crystal & space group & theory & mass density [g/cc] & energy relative to the most stable decomposition products [meV per atom] & cohesive energy E_c [eV per atom] \\
\hline
La3Sc2AlO9 & C2/c, monoclinic & DFT (r2SCAN) & 6.01 & 28 & 6.99 \\